When VCrNi<sub>8</sub> (P4/m) is calculated with DFT-PBEsol, the mean atomic volume is 10.6 Å³ per atom.
We ran hybrid DFT (HSE06) on MgZnCd<sub>5</sub>Te<sub>7</sub> (Cm) and found that its mean atomic volume is 34.1 Å³ per atom.
When KHBr2 (I4/mcm) is calculated with LAK, the mean atomic volume is 26.9 Å³ per atom.
We ran hybrid DFT (HSE06) on SrCaMgAsSb (Cmc2<sub>1</sub>) and found that its mean atomic volume is 29.6 Å³ per atom.
We ran SevenNet-l3i5 (machine-learned potential) on CdAl<sub>4</sub>As<sub>4</sub>S (R3m) and found that its mean atomic volume is 24.0 Å³ per atom.
We ran DFT (r2SCAN) on TaRhCoZn (I-4m2) (P = 10 GPa) and found that its mean atomic volume is 13.1 Å³ per atom.
When Li<sub>7</sub>TaO<sub>6</sub> (R3) (-1.2% uniaxial deformation along [0001]) is calculated with PET-MAD-S 1.6+D3(BJ) (machine-learned potential), the mean atomic volume is 8.9 Å³ per atom.
We ran DFT (r2SCAN) on Ir<sub>4</sub>In<sub>4</sub>AlB (C2/m) and found that its mean atomic volume is 16.8 Å³ per atom.
When CaMg<sub>2</sub>Cd<sub>3</sub> (P4/mmm) is calculated with hybrid DFT (HSE06), the mean atomic volume is 23.7 Å³ per atom.
When Zn4Al3GaAs4O4 (P1) is calculated with hybrid DFT (HSE06), the mean atomic volume is 16.6 Å³ per atom.
When SnHfTa<sub>2</sub>S<sub>8</sub> (P2/m) is calculated with vdW-DF-C09, the mean atomic volume is 20.3 Å³ per atom.
When Zr8AgAuIn2 (C2/m) is calculated with OFR2, the mean atomic volume is 21.2 Å³ per atom.
We ran DFT-PBEsol on NaHgSbS<sub>4</sub> (I-4) and found that its mean atomic volume is 28.8 Å³ per atom.
When Ga<sub>3</sub>Al<sub>2</sub>BAs<sub>6</sub> (P3m1) is calculated with hybrid DFT (HSE06), the mean atomic volume is 21.4 Å³ per atom.
We ran r2SCAN+D3(BJ)-ATM on Sc2AlGa (Amm2) and found that its mean atomic volume is 19.6 Å³ per atom.
When Sr<sub>2</sub>CdBr<sub>6</sub> (P-31m) (P = 1.5 GPa) is calculated with SCAN+rVV10, the mean atomic volume is 31.7 Å³ per atom.
When In3GaAs3P (Pmm2) is calculated with DFT-PBEsol, the mean atomic volume is 26.0 Å³ per atom.
We ran DFT (LDA) on Mg<sub>3</sub>Zn<sub>3</sub>GeO<sub>8</sub> (C2/m) and found that its mean atomic volume is 9.9 Å³ per atom.
We ran vdW-DF2 on Cd3PbSeTe3 (R3m) and found that its mean atomic volume is 40.3 Å³ per atom.
When CsRb<sub>2</sub>At<sub>3</sub> (P-3m1) ((0001) biaxial strain, ε = +0.5%) is calculated with MS0, the mean atomic volume is 58.0 Å³ per atom.
When HfTa<sub>2</sub>CN<sub>2</sub> (Immm) is calculated with DFT-PBEsol, the mean atomic volume is 11.0 Å³ per atom.
When ordered Sn<sub>0.25</sub>Si<sub>0.25</sub>Ge<sub>0.5</sub> (Pmn2<sub>1</sub>) is calculated with DFT (r2SCAN), the mean atomic volume is 25.0 Å³ per atom.
We ran HSEsol on Y<sub>3</sub>Lu<sub>5</sub>O<sub>4</sub> (C2) and found that its mean atomic volume is 18.6 Å³ per atom.
When HfIrPdIn (F-43m) is calculated with rMS-RPBEl, the mean atomic volume is 17.2 Å³ per atom.
When Sr2ScAuO6 (Fm-3m) is calculated with vdW-DF3-opt1, the mean atomic volume is 12.9 Å³ per atom.
We ran HSEsol on Na<sub>3</sub>TaSe<sub>3</sub>S (Cm) and found that its mean atomic volume is 30.6 Å³ per atom.
We ran DFT (LDA) on InGa<sub>2</sub>N<sub>3</sub> (Imm2) (P = 7.5 GPa) and found that its mean atomic volume is 11.8 Å³ per atom.
We ran hybrid DFT (HSE06) on AgCu<sub>8</sub> (I4/mmm) ((001) biaxial strain, ε = +2.4%) and found that its mean atomic volume is 12.7 Å³ per atom.
We ran vdW-DF-cx on ordered Mg<sub>0.75</sub>Hg<sub>0.25</sub>S (P-43m) ((110) biaxial strain, ε = +3%) and found that its mean atomic volume is 24.6 Å³ per atom.
When SrCaZnN2 (I4mm) is calculated with rev-vdW-DF2, the mean atomic volume is 17.8 Å³ per atom.
We ran r2SCAN+D3(BJ)-ATM on Ti<sub>4</sub>TaWAl<sub>6</sub> (C2/m) and found that its mean atomic volume is 15.7 Å³ per atom.
We ran Stillinger-Weber (force field) on Zn4SSe3 (I-42m) (-1% uniaxial strain along [001]) and found that its mean atomic volume is 22.0 Å³ per atom.